formula; space group; system; theory; remark; result
NiPTa₄; No. 124; (101) surface, 7.6 Å thick film; rMS-RPBEl; -; density of states within about 0.2 eV of the Fermi level 0.896 states/eV per atom
In₃Rh₂; No. 164; (0001) surface, 21.9 Å thick film; PET-OMAD-S (machine-learned potential); -; surface energy 1.10 J/m2
AgBGeO₄; No. 82; Si(B), 1 in every 4 substituted; DFT (r2SCAN); -; "lattice constant a 4.956 Å; lattice constant c 7.161 Å; mean distance from the doped site to its 4 nearest neighbours 1.631 Å; change in volume per atom 4.967 %"
CuAl2-type CuIn₂; -; -; PET-MAD-S 1.6 (machine-learned potential); -; volume 19.4 Å³/atom
CoIn₂; No. 70; (100) surface, 7.7 Å thick film; DFT-PBEsol; -; "density of states within about 0.2 eV of the Fermi level 0.798 states/eV per atom; largest spin moment on one atom 1.215 μB"
CuScSrTe₃; No. 63; -; DFT-PBEsol; -; bulk modulus 46 GPa
Ba2LaTaO6; R-3; Mg substituting for Ba, 1 in 6; PET-OMat-S (machine-learned potential); -; substitution energy 1.96 eV
Mg14GaSn; P4/mmm; neutral Mg vacancy (site 5 of 5), 32-atom cell; DFT (r2SCAN); -; density of states within about 0.4 eV of the Fermi level 0.381 states/eV per atom
Co₈Mo; No. 139; -; DFT-PBEsol; -; volume 10.7 Å³/atom
W2C; P-31m; Br substituting for C (site 1 of 2), 1 in 9; DFT-PBEsol; -; substitution energy 7.37 eV
AgCuGa4; P4/mmm; Pb substituting for Ag, 1 in 4; hybrid DFT (HSE06); doubtful: it includes the strain energy of another functional's geometry; substitution energy 0.61 eV
Ge₃Mo₂; No. 12; (100) surface, 11.1 Å thick film; DFT (r2SCAN); -; surface energy 1.20 J/m2
CuGa₂InO₄; No. 187; (11-20) surface, 7.5 Å thick film; SevenNet-0 (machine-learned potential); -; surface energy 0.68 J/m2
As₅Ga₅In₂P₂; No. 1; Cd(In) (next to 4 As), 1 in every 4 substituted; vdW-DF; doubtful: it includes the strain energy of another functional's geometry; substitution energy 0.61 eV
2H-NbSe₂; -; -; DFT (r2SCAN); -; density of states within about 0.4 eV of the Fermi level 0.711 states/eV per atom
Sn₂Te₃; No. 166; 2D form, 3 monolayers; hybrid DFT (HSE06); -; work function 4.93 eV